Within r²SCAN, Zn3(AsO4)2 [P21/c] is found to have a heat of formation of -1.52 eV per atom.
A random alloy of V1.5Mo1.5B2 [P4/mbm] was studied in r²SCAN, where its heat of formation equals -0.63 eV per atom.
ilmenite-type magnesium metagermanate was studied in r²SCAN, where its heat of formation equals -2.34 eV per atom. Experimentally, MgGeO3 (phase not stated) has a formation enthalpy of -1208.3 kJ/mol (298 K).
the palladium vanadium selenide PdVSe4 [C2/m, No. 12] was studied in r2SCAN+rVV10, where its heat of formation equals -0.54 eV per atom.
the copper magnesium manganese oxide Cu2MgMn3O8 [P4332, No. 212] was studied in r²SCAN, where its heat of formation equals -1.88 eV per atom.
Within r²SCAN, a random mixed crystal of Ni1.5Co1.5B [Pnma, No. 62] is found to have a heat of formation of -0.15 eV per atom.
A random alloy of As2Te0.722Se2.278 [C2/m] was studied in r2SCAN+rVV10, where its heat of formation equals -0.09 eV per atom.
A random mixed crystal of ZnVRhO4 [I41/amd, No. 141] was studied in r2SCAN+U, where its heat of formation equals -1.79 eV per atom.
A random mixed crystal of CuGaTeS [I-42d, No. 122] was studied in r2SCAN+rVV10, where its heat of formation equals -0.46 eV per atom.
A random alloy of Bi1.75As0.25S3 [Pnma] was studied in r2SCAN+rVV10, where its heat of formation equals -0.41 eV per atom.
Within r2SCAN+rVV10, PdTeBr2 [P-1, No. 2] is found to have a heat of formation of -0.43 eV per atom.
A random mixed crystal of Ti2Al0.5Ga0.5C [P63/mmc, No. 194] was studied in r²SCAN, where its heat of formation equals -0.82 eV per atom.